hexagonal PtSb(10-10) on top of cubic TaN(100)
functional: r2SCAN+rVV10
ideal work of separation: 1.39 J/m^2
closest atomic contact across the interface: 2.43 Å
contact potential V_c: 1.46 eV

cubic KCl(100)/monoclinic SrGa4O7(001) heterointerface
functional: r2SCAN+rVV10 with HSE06 band edges
valence-band offset (KCl minus SrGa4O7): -1.19 eV
conduction-band offset (KCl minus SrGa4O7): 1.03 eV

C2/m NbAs2(20-1) on P21/c Ba3As14(001)
functional: r2SCAN+rVV10
remark: this method failed a lab check: work of separation
ideal work of separation: 0.853 J/m^2

SnS on HfSe3
functional: HSE06 with r2SCAN's spin-orbit shift
remark: unreliable, as it has next to no gap
theoretical band gap of HfSe3: 1.05 eV
theoretical band gap of SnS: 2.13 eV

In0.4375Al0.1875Ga0.375P/In0.1875Al0.8125P on Al0.25Ga0.75P(001)
functional: HSE06 + spin-orbit coupling
conduction-band offset (In0.1875Al0.8125P minus In0.4375Al0.1875Ga0.375P): -0.301 eV
valence-band offset (In0.4375Al0.1875Ga0.375P minus In0.1875Al0.8125P): 0.432 eV
theoretical band gap of In0.4375Al0.1875Ga0.375P: 1.95 eV
theoretical band gap of In0.1875Al0.8125P: 2.08 eV

cubic Ti3AlN(100) on top of rhombohedral Bi2Se3(0001)
functional: r2SCAN+rVV10
closest atomic contact across the interface: 2.59 Å
interface dipole: -1.47 eV

cubic Sc3InN(100) on top of cubic TiN(100), coincidence cell 2
functional: r2SCAN+rVV10
ideal work of separation: 3.58 J/m^2
closest atomic contact across the interface: 2.19 Å
contact potential V_c: 0.509 eV

monolayer MoSe2 in contact with TiN(110)
functional: r2SCAN+rVV10 with HSE06 band edges
remark: this method failed a lab check: a barrier's change between two contacts, against spectra
electron injection barrier: 0.441 eV
hole injection barrier: 1.36 eV